Computed values

[PET-OMat-S (machine-learned potential)] SnSiGe2 (P-4m2), -1.5% biaxial strain in the (001) plane: E(ε) − E(0) = 3.431 meV per atom, average in-plane stress (tensile positive) = -1.438 GPa
[MACE-MPA-0 (machine-learned potential)] Mo3PtSe8 (R-3): shear modulus (VRH average) = 53.31 GPa, VRH-averaged elastic modulus E = 138.1 GPa, elastic constant C11 = 177.5 GPa, elastic constant C12 = 77.28 GPa, elastic constant C13 = 78.98 GPa, elastic constant C33 = 186.3 GPa
[r2SCAN] wurtzite CdS, under uniaxial strain of +0.5% in the [1-100] direction: a-axis lattice constant = 4.181 Å, c lattice constant = 6.764 Å, theoretical density = 4.703 g/cm3, ⟨d_NN⟩ = 2.548 Å, shortest center-to-vertex distance in the Cd coordination polyhedron = 2.548 Å, largest Cd–ligand distance in the first coordination shell = 2.553 Å [measured: unstrained CdS (greenockite, hexagonal, P63mc): density 4.82 g/cm³; unstrained CdS (hexagonal, P63mc): a = 4.136, c = 6.714 Å (300 K)]
[PBEsol+DMFT] Ru2Ta (I4/mmm): largest screened d-shell local moment in the paramagnetic phase = 0.101 Bohr magnetons, maximum short-time (τ = 0) d-shell moment = 1.577 Bohr magnetons, quasi-particle mass in units of the bare band mass = 1.145